First-principles data

## V_O at the 180° domain wall parallel to (010) in the polar orthorhombic Pca2₁ phase of HfO2, with the tetragonal pattern kept and the polar layers in register, at -2% biaxial strain across the polar axis, charge +2, defect at (0.25, 0.75, 0.25) of the non-polar parent's cell, 3-fold O site, one defect per 52 Å² of wall, wall moving with oxygen staying in its cation tetrahedron
LDA on r2SCAN+rVV10 geometries results
remark: not checked against measurements; the periodic cell distorts the wall's potential step; the wall slides freely from some places; uncorrected for its images' field, which can attract the wall
overall DW propagation barrier across the defect site (easier direction): 0.948 eV
overall DW propagation barrier across the defect site (harder direction): 1.038 eV